Calculated properties

[r²SCAN] TaN in P-6m2, vacancy-assisted Na migration, substitutional on the Ta site, paired with V_Ta (remark: not checked against measurements; a structure wasn't relaxed in its final electronic state; activation energies built on it missed their lab check): migration barrier within the (001) plane = 3.18 eV, upper bound on the barrier to 3D long-range migration, Em = 4.66 eV, maximum saddle-point energy of the dopant-moving jumps, with the lowest dopant–vacancy pair as zero = 0.76 eV
[PBEsol on r²SCAN geometries] ZrN in Fm-3m, vacancy-assisted Sb migration, substitutional on the N site, paired with V_N (remark: not checked against measurements; activation energies built on it missed their lab check): barrier to long-range 3D migration = 3.22 eV, maximum saddle-point energy of the dopant-moving jumps, with the lowest dopant–vacancy pair as zero = 2.72 eV